DFT results

TlBa2Ca2Cu3O9 (Tl-1223); r2SCAN; volume: 13.5 Å3/atom
fluorite-type lanthanum dihydride; r2SCAN; mass per unit volume: 5.15 g cm⁻³; formation energy ΔE_cp relative to the most competing phases: -17 meV atom⁻¹; cohesive energy of the solid: 3.60 eV atom⁻¹; DOS at E_F: 0.30 per eV per atom [measured: density 5120 kg/m³, or 5.12 g/cm³]
RbNaCu6S4 in Cmcm; DD-r2SCANH with spin-orbit coupling; calculated band gap: 1.48 eV
BaCoSi2O6 in C2/c; r2SCAN+U; calculated band gap: 2.70 eV